compound  system  theory  remark  interstitial-solute segregation energy to the TaN fracture surface from bulk NiSi₂ (negative for favorable segregation) [eV]
interstitial fluorine at the coincidence interface joining Si-terminated NiSi₂(111) and Ta-terminated WC-type TaN(0001)  one solute atom per 0.88 nm², matched at 7:12 surface cells, rotated by 10.9°, TaN strained by -1% and -1%  r2SCAN  not checked against measurements; an idealized interface, with no sites tried inside the TaN; the host has moments that may be an artifact; the conductor would break within itself first  -4.82